compound; space group; system; functional; remark; result
diamond-cubic germanium; -; silicon-aluminum pair (SiGe–AlGe); r2SCAN; -; pairing energy for Al_{Ge}′ + Si_{Ge}× → (Al_{Ge}-Si_{Ge})′ (positive means attraction) -0.05 eV
tetragonal HgBeSe2; No. 122; selenium self-interstitial (Se_{i}), under the most favorable growth conditions for the defect; r²SCAN with HSE06 band edges; -; "E_form at the VBM (q = +4) 1.94 eV; E_form at the VBM (q = +3) 1.83 eV; E_form at the VBM (q = +2) 1.23 eV; E_form at the VBM (q = +1) 1.64 eV; E_form at the VBM (q = 0) 2.29 eV; E_form at the VBM (q = -1) 4.76 eV"
orthorhombic calcium diselenite; No. 61; substitutional nitrogen impurity at the oxygen site (NO), crystallographic site 8c, frac. coords. [0.24, 0.13, 0.77]; r²SCAN with HSE06 band edges; -; "(0/-1) level relative to the valence band maximum 1.79 eV; (0/-1) level's depth below the conduction band minimum 3.11 eV"
orthorhombic PZO; No. 38; (100) surface plane, terminated by half a layer of PbO, with ZrO2 beneath; r2SCAN; -; surface energy per unit area 0.92 J/m^2
triclinic bismuth tantalate; No. 2; neutral vacant tantalum site (VTa), Wyckoff 2i, x = 0.26, y = 0.68, z = 0.31, tantalum-rich growth; r2SCAN; -; "formation energy before relaxation 20.23 eV; change in total magnetic moment 1 μB"
A15 Zr3Sn; -; (100) surface plane, terminated by half a layer of Zr, with Zr2Sn beneath; r2SCAN; -; surface energy per unit area 1.56 J/m^2
wurtzite aluminum arsenide; No. 186; aluminum antisite on the arsenic site (AlAs); HSE06; further charges may be stable; "(-1/-2) level relative to the valence band maximum 1.58 eV; (-1/-2) level's depth below the conduction band minimum 0.81 eV"
Ge4SeS3; P-1; N on Se's site; HSE06; further charges may be stable; "(0/-1) level relative to the valence band maximum 0.21 eV; (0/-1) level's depth below the conduction band minimum 1.43 eV"